Computed values

MnO$_{2}$ (I4/m, No. 87) was studied in r2SCAN+U, where its mean specific surface energy of the Wulff polyhedron equals 1.16 J m⁻², its largest {hkl} Wulff area fraction equals 38 %, its Wulff shape flatness equals 1, its elongation of the Wulff shape equals 1.63, its Wulff crystal sphericity equals 0.90 and its formation energy of a 5 nm nanoparticle equals -1.720 eV/atom.
Within r2SCAN+rVV10, Zn$_{12}$Hf$_{4}$Sr$_{2}$Na (R3m, No. 160) is found to have a mean specific surface energy of the Wulff polyhedron of 0.63 J m⁻², a largest {hkl} Wulff area fraction of 72 %, a Wulff shape flatness of 4.68, an elongation of the Wulff shape of 1, a Wulff crystal sphericity of 0.63 and a formation energy of a 5 nm nanoparticle of -0.090 eV/atom.